Computed values

r2SCAN+rVV10 run on Sn5C4Ge in P3m1 finished: formation energy = 0.72 eV per atom
DFT-r2SCAN run on InScO3 in No. 221, in the unit cell of InAlO3 finished: ⟨d_NN⟩ = 1.985 Å, mean bond length between the Sc site and its 6 nearest neighbours = 1.833 Å
DFT-PBEsol run on SiC in Fmmm finished: volumetric mass density = 2.942 g/cm^3, ⟨d_NN⟩ = 1.736 Å, length of lattice vector a = 2.542 Å, lattice parameter b = 7.571 Å, unit-cell parameter c = 9.406 Å, mean bond length between the C site and its 4 nearest neighbours = 1.736 Å; vs expt.: SiC (phase not stated): density 3.16 g/cm³ (293 K, high purity)
DFT-PBEsol run on HgSiN2 in P3m1, at 10 GPa (remark: doubtful) finished: density of states within about 0.2 eV of the Fermi energy = 0.078 states/eV per atom